Q: What does r2SCAN ΔSCF on r2SCAN+rVV10 geometries give for a surface Cu atom (bonded to O; 2.8 Å below the adsorbate-free surface's top heavy atom; one of 4 alike) beside reacted AlMe2Cl (split into CH3AlCl (on Cu and O) and CH3O (with O from the slab, with no bond to the surface)) on bare Cu2O (111) substrate (θ = 0.81 nm⁻²) (remark: its lab check passed, but had no case like this; another termination may be more stable; the surface is metastable, as it has a lower form; its calibration, in a metal, may not carry over; other products may be lower; less sure for a transition metal in a compound)?
A: The BE(Cu 2p3/2) relative to E_vac of the surface prior to adsorption (single-line experimental calibration) is 937.56 eV.

Task: estimate the PBEsol result for AlN in the flat-layer P6_3/mmc-type hexagonal structure (planarity imposed), with Ca on 16.7% and Ti on 16.7% of cation sites (wz (0001) in-plane lattice, ε∥ = -1%, 1 SQS, Al32Ca8Ti8N48) (remark: not checked against measurements).
Answer: a-axis length 3.222 Å and c-axis lattice parameter 4.558 Å

Q: What does r2SCAN give for interstitial O next to a vacancy of Zr in ZrAl (Cmcm) (remark: not checked against measurements; a lower pair with a displaced host atom isn't counted; only metastable, as the same atoms are lower as a pair)?
A: The formation energy above that of the most favorable O site, at the Zr-rich extreme where the formation energy of a native defect falls to zero is 3.63 eV, the formation energy above that of the most favorable O site, at the Al-rich extreme where the formation energy of a native defect falls to zero is 2.30 eV and the ΔEf relative to the most stable O site (midpoint chemical potentials) is 2.96 eV.

Q: What does r2SCAN give for an O atom (bonded to 2 Ga and 1 Zn; 2.85 Å from the defect) at an O vacancy holding one H (charge +1; as H on metal; the missing O was bonded to 3 Ga; nearest metals Ga at 1.8 Å, Ga at 1.9 Å, Ga at 2.8 Å, Ga at 3.5 Å and Ga at 3.7 Å) in amorphous Ga-Zn-O with Ga:Zn = 2:1 (remark: such values missed their lab check; a learned potential made the glass; includes a lasting rearrangement of the glass)?
A: The NQCC C_Q for ¹⁷O is 5.92 MHz and the η (EFG) is 0.57.

Q: What does r2SCAN give for MgZnO2(Pmc21):Ge_Zn 12.5%, 2.6×10²¹ cm⁻³ (ordered alloy, periodic array of neutral dopants, at the undoped r2SCAN lattice, site symmetry m) (remark: not checked against measurements; the host is distorted throughout the cell; another form is close in energy, and other methods may prefer it)?
A: The mean nearest-neighbour distance of germanium is 2.170 Å, the shortest bond length around Ge is 1.929 Å, the maximum nearest-neighbour distance of Ge is 2.881 Å, the Ge off-center displacement is 0.06 Å, the mean undoped-host bond length at the substitution site is 1.982 Å and the mean linear eigenstrain of the cell is 0.434 %.

Task: estimate the LC-ωPBE-D3(BJ)/SMD//B3LYP-D4 result for the aqueous cleavage of the Si-N bond of Si(NH2)3-NH2 (a cluster model of silicon nitride) by HF2⁻ (6 further explicit waters, etchant at 1 mol/L, associative path) (remark: this method missed its lab check; the change with temperature is unreliable; ωB97M-V's Si-N barriers are far below those from measured etch rates).
Answer: common logarithm of the transition-state theory (TST) rate per bond per second in 1 molar etchant at 80 °C 8.8

Q: What does HSE06 on r2SCAN geometries give for an O atom (bonded to 1 Ga and 2 Zn; 2.97 Å from the defect) at interstitial H (charge -1; as H on metal; nearest metals Zn at 1.6 Å, Zn at 1.7 Å, Ga at 3.2 Å, Ga at 3.2 Å and Ga at 3.5 Å) in amorphous Ga-Zn-O with Ga:Zn = 1:1 (remark: such values missed their lab check; a learned potential made the glass; usually not the lowest form at this charge; includes a lasting rearrangement of the glass)?
A: The NQCC C_Q for ¹⁷O is 5.59 MHz.

Q: What does r2SCAN-D4//ωB97X-D3(BJ) give for the gas-phase dissociative ionization e⁻ + WF5(NiPr2) → WF5 + NiPr2⁺ (rearranged) + 2 e⁻ (remark: not checked against measurements)?
A: The 0 K thermochemical threshold energy is 7.91 eV.